the gas-phase conversion of Si(CH3)4 to Si(CH3)3(NHNH2) via protonolysis by N2H4 with release of CH4 was studied in transition-state theory with Eckart tunneling on PW6B95-D3(BJ)//ωB97X-D3(BJ) (remark: the same calculation in ωB97M-V missed its lab check on rates), where its log10 of the rate constant in cm³ molecule⁻¹ s⁻¹ (100 °C, high-pressure limit) equals -43.2, its log10 of the rate constant in cm³ molecule⁻¹ s⁻¹ (200 °C, high-pressure limit) equals -37.0, its log10 of the rate constant in cm³ molecule⁻¹ s⁻¹ (300 °C, high-pressure limit) equals -32.9 and its log10 of the rate constant in cm³ molecule⁻¹ s⁻¹ (400 °C, high-pressure limit) equals -30.0.
the gas-phase reaction of RuCl2(CO)2 with SiH2Cl2 giving the oxidative-addition product Ru(SiH2Cl)Cl3(CO)2 was studied in transition-state theory with Eckart tunneling on ωB97M-V//ωB97X-D3(BJ) (ωB97X-V for some structures) (remark: this method missed its lab check on rates; a lower saddle may exist; needs a change of spin, so may be far slower; may be far slower at low pressure; a path in another spin may be far faster), where its log10 of the rate constant in cm³ molecule⁻¹ s⁻¹ (100 °C, triplet path, high-pressure limit) equals -34.5, its log10 of the rate constant in cm³ molecule⁻¹ s⁻¹ (200 °C, triplet path, high-pressure limit) equals -30.2, its log10 of the rate constant in cm³ molecule⁻¹ s⁻¹ (300 °C, triplet path, high-pressure limit) equals -27.4 and its log10 of the rate constant in cm³ molecule⁻¹ s⁻¹ (400 °C, triplet path, high-pressure limit) equals -25.4.
the gas-phase conversion of Rh(CH3O)2Cl to Rh(CH3O)3 via protonolysis by CH3OH with release of HCl was studied in transition-state theory with Eckart tunneling on PW6B95-D3(BJ)//ωB97X-D3(BJ) (remark: the same calculation in ωB97M-V missed its lab check on rates), where its log10 of the rate constant in cm³ molecule⁻¹ s⁻¹ (100 °C, high-pressure limit) equals -22.2, its log10 of the rate constant in cm³ molecule⁻¹ s⁻¹ (200 °C, high-pressure limit) equals -20.6, its log10 of the rate constant in cm³ molecule⁻¹ s⁻¹ (300 °C, high-pressure limit) equals -19.5 and its log10 of the rate constant in cm³ molecule⁻¹ s⁻¹ (400 °C, high-pressure limit) equals -18.6.
Within transition-state theory with Eckart tunneling on PW6B95-D3(BJ)//ωB97X-D3(BJ), the gas-phase protolytic ligand exchange Si(CH3)2(N(CH3)2)(OCH3) + CH3OH → Si(CH3)(N(CH3)2)(OCH3)2 + CH4 (remark: the same calculation in ωB97M-V missed its lab check on rates) is found to have a log10 of the rate constant in cm³ molecule⁻¹ s⁻¹ (100 °C, high-pressure limit) of -39.2, a log10 of the rate constant in cm³ molecule⁻¹ s⁻¹ (200 °C, high-pressure limit) of -34.3, a log10 of the rate constant in cm³ molecule⁻¹ s⁻¹ (300 °C, high-pressure limit) of -31.0 and a log10 of the rate constant in cm³ molecule⁻¹ s⁻¹ (400 °C, high-pressure limit) of -28.7.
the gas-phase ligand exchange MoBr4 + SiH2Cl2 → MoHBr3 + SiHBrCl2 was studied in transition-state theory with Eckart tunneling on PBE0-D3(BJ)//ωB97X-D3(BJ) (remark: not checked against measurements; part of the path wasn't followed, so the barrier may be higher), where its log10 of the rate constant in cm³ molecule⁻¹ s⁻¹ (100 °C, high-pressure limit) equals -25.9, its log10 of the rate constant in cm³ molecule⁻¹ s⁻¹ (200 °C, high-pressure limit) equals -23.5, its log10 of the rate constant in cm³ molecule⁻¹ s⁻¹ (300 °C, high-pressure limit) equals -22.0 and its log10 of the rate constant in cm³ molecule⁻¹ s⁻¹ (400 °C, high-pressure limit) equals -20.8.
Within transition-state theory with Eckart tunneling on PBE0-D3(BJ)//ωB97X-D3(BJ), the gas-phase protolysis SiH3N(CH3)2 + (CH3)2NNH2 → SiH3NHN(CH3)2 + HN(CH3)2 (remark: the same calculation in ωB97M-V missed its lab check on rates) is found to have a log10 of the rate constant in cm³ molecule⁻¹ s⁻¹ (100 °C, high-pressure limit) of -27.2, a log10 of the rate constant in cm³ molecule⁻¹ s⁻¹ (200 °C, high-pressure limit) of -24.9, a log10 of the rate constant in cm³ molecule⁻¹ s⁻¹ (300 °C, high-pressure limit) of -23.4 and a log10 of the rate constant in cm³ molecule⁻¹ s⁻¹ (400 °C, high-pressure limit) of -22.2.
the gas-phase conversion of Pt(CH3)I(CO)2 to PtI2(CO)2 via protonolysis by HI with release of CH4 was studied in transition-state theory with Eckart tunneling on PBE0-D3(BJ)//ωB97X-D3(BJ) (remark: the same calculation in ωB97M-V missed its lab check on rates), where its log10 of the rate constant in cm³ molecule⁻¹ s⁻¹ (100 °C, high-pressure limit) equals -24.0, its log10 of the rate constant in cm³ molecule⁻¹ s⁻¹ (200 °C, high-pressure limit) equals -21.8, its log10 of the rate constant in cm³ molecule⁻¹ s⁻¹ (300 °C, high-pressure limit) equals -20.4 and its log10 of the rate constant in cm³ molecule⁻¹ s⁻¹ (400 °C, high-pressure limit) equals -19.4.
Within transition-state theory with Eckart tunneling on r2SCAN-D4//ωB97X-D3(BJ), the gas-phase abstraction Mo(PhEt)2 + CH3 → Mo(cyclo[C(CH2CH2)CHCHCHCHCH])(PhEt) + CH4 (PhEt: ethylbenzene) (remark: not checked against measurements) is found to have a log10 of the rate constant in cm³ molecule⁻¹ s⁻¹ (100 °C, high-pressure limit) of -17.0, a log10 of the rate constant in cm³ molecule⁻¹ s⁻¹ (200 °C, high-pressure limit) of -16.2, a log10 of the rate constant in cm³ molecule⁻¹ s⁻¹ (300 °C, high-pressure limit) of -15.6 and a log10 of the rate constant in cm³ molecule⁻¹ s⁻¹ (400 °C, high-pressure limit) of -15.1.
the gas-phase reaction Hf(MeCp)2(CH3)2 + SiH(NH2)3 → HfH(MeCp)(CH3)2 + Si(NH2)3(cyclo[C(CH3)CHCHCHCH]) (second reactant: a molecular model of a hydride on nitride; surface modeled: silicon nitride) was studied in transition-state theory with Eckart tunneling on PBE0-D3(BJ)//ωB97X-D3(BJ) (remark: not checked against measurements; another of the model's groups binds in the highest saddle, which may lie too low), where its log10 of the rate constant in cm³ molecule⁻¹ s⁻¹ (100 °C, high-pressure limit) equals -38.3, its log10 of the rate constant in cm³ molecule⁻¹ s⁻¹ (200 °C, high-pressure limit) equals -33.8, its log10 of the rate constant in cm³ molecule⁻¹ s⁻¹ (300 °C, high-pressure limit) equals -30.9 and its log10 of the rate constant in cm³ molecule⁻¹ s⁻¹ (400 °C, high-pressure limit) equals -28.8.
Within transition-state theory with Eckart tunneling on ωB97M-V//ωB97X-D3(BJ), ScBr3 + CH3 → ScBr2 + CH3Br (abstraction, gas phase) (remark: not checked against measurements; in ωB97M-V at 300 °C it's limited by the products' separation, so only an upper bound) is found to have a log10 of the rate constant in cm³ molecule⁻¹ s⁻¹ (100 °C, high-pressure limit) of -25.4, a log10 of the rate constant in cm³ molecule⁻¹ s⁻¹ (200 °C, high-pressure limit) of -22.0, a log10 of the rate constant in cm³ molecule⁻¹ s⁻¹ (300 °C, high-pressure limit) of -19.9 and a log10 of the rate constant in cm³ molecule⁻¹ s⁻¹ (400 °C, high-pressure limit) of -18.6.
the gas-phase protolysis TaClI4 + HCl → TaCl2I3 + HI was studied in transition-state theory with Eckart tunneling on CCSD(T)//ωB97X-D3(BJ) (remark: the same calculation in ωB97M-V missed its lab check on rates; its basis overbinds saddles with such heavy atoms, so the barrier is probably too low), where its log10 of the rate constant in cm³ molecule⁻¹ s⁻¹ (100 °C, high-pressure limit) equals -15.8, its log10 of the rate constant in cm³ molecule⁻¹ s⁻¹ (200 °C, high-pressure limit) equals -15.2, its log10 of the rate constant in cm³ molecule⁻¹ s⁻¹ (300 °C, high-pressure limit) equals -14.8 and its log10 of the rate constant in cm³ molecule⁻¹ s⁻¹ (400 °C, high-pressure limit) equals -14.5.
the gas-phase ligand exchange SnCl2 + GeH4 → SnHCl + GeH3Cl was studied in transition-state theory with Eckart tunneling on PBE0-D3(BJ)//ωB97X-D3(BJ) (remark: not checked against measurements), where its log10 of the rate constant in cm³ molecule⁻¹ s⁻¹ (100 °C, high-pressure limit) equals -25.5, its log10 of the rate constant in cm³ molecule⁻¹ s⁻¹ (200 °C, high-pressure limit) equals -22.9, its log10 of the rate constant in cm³ molecule⁻¹ s⁻¹ (300 °C, high-pressure limit) equals -21.2 and its log10 of the rate constant in cm³ molecule⁻¹ s⁻¹ (400 °C, high-pressure limit) equals -19.9.
the gas-phase reaction of RhCl(CO)2 with HF giving the oxidative-addition product RhHClF(CO)2 was studied in transition-state theory with Eckart tunneling on PW6B95-D3(BJ)//ωB97X-D3(BJ) (remark: the same calculation in ωB97M-V missed its lab check on rates; may be far slower at low pressure), where its log10 of the rate constant in cm³ molecule⁻¹ s⁻¹ (100 °C, high-pressure limit) equals -21.9, its log10 of the rate constant in cm³ molecule⁻¹ s⁻¹ (200 °C, high-pressure limit) equals -20.0, its log10 of the rate constant in cm³ molecule⁻¹ s⁻¹ (300 °C, high-pressure limit) equals -18.8 and its log10 of the rate constant in cm³ molecule⁻¹ s⁻¹ (400 °C, high-pressure limit) equals -17.8.
the protonolysis channel of the gas-phase RhCl3 + (CH3)2NNH2 reaction leading to Rh(CH3N(CH3)NH)Cl2 + HCl was studied in transition-state theory with Eckart tunneling on CCSD(T)//ωB97X-D3(BJ) (remark: the same calculation in ωB97M-V missed its lab check on rates; in ωB97M-V at 300 °C it's limited by collisions, so only an upper bound; a ground state's spin is unsure; overstated, as the saddle lies below the reactants; its basis overbinds saddles with such heavy atoms, so the barrier is probably too low), where its log10 of the rate constant in cm³ molecule⁻¹ s⁻¹ (100 °C, high-pressure limit) equals -9.5, its log10 of the rate constant in cm³ molecule⁻¹ s⁻¹ (200 °C, high-pressure limit) equals -9.4, its log10 of the rate constant in cm³ molecule⁻¹ s⁻¹ (300 °C, high-pressure limit) equals -9.4 and its log10 of the rate constant in cm³ molecule⁻¹ s⁻¹ (400 °C, high-pressure limit) equals -9.4.
the gas-phase ligand-exchange reaction WBr5 + SiH(CH3)3 → WHBr4 + SiBr(CH3)3 was studied in transition-state theory with Eckart tunneling on PW6B95-D3(BJ)//ωB97X-D3(BJ) (remark: not checked against measurements; strong spin-orbit coupling is left out), where its log10 of the rate constant in cm³ molecule⁻¹ s⁻¹ (100 °C, high-pressure limit) equals -17.8, its log10 of the rate constant in cm³ molecule⁻¹ s⁻¹ (200 °C, high-pressure limit) equals -17.3, its log10 of the rate constant in cm³ molecule⁻¹ s⁻¹ (300 °C, high-pressure limit) equals -17.0 and its log10 of the rate constant in cm³ molecule⁻¹ s⁻¹ (400 °C, high-pressure limit) equals -16.8.
Within transition-state theory with Eckart tunneling on PW6B95-D3(BJ)//ωB97X-D3(BJ), the gas-phase reaction Si(CH3)2(N(CH3)2)2 + Si(OH)(CH3)(OSiH3)2 → Si(CH3)(OSiH3)2(OSi(CH3)2(N(CH3)2)) + HN(CH3)2 (second reactant: a molecular model of a silanol beside a methyl; surface modeled: a low-k organosilicate) (remark: not checked against measurements; part of the path wasn't followed, so the barrier may be higher) is found to have a log10 of the rate constant in cm³ molecule⁻¹ s⁻¹ (400 °C, high-pressure limit) of -20.5.